Simulation summary

[TASK] V_O + 2 H near the amorphous SiO₂/amorphous InGaZnO₄ interface, model 2, 3.2 Å into the a-InGaZnO₄ from interface 1 (remark: one site in one model; a metastable level in HSE06; the passivant doesn't stay bonded at the defect; includes a wider rearrangement of the stack; an unsure charge correction; the same calculation in HSE06 missed its lab check): transition level above valence band of amorphous InGaZnO4 (+3/+2) = 1.02 eV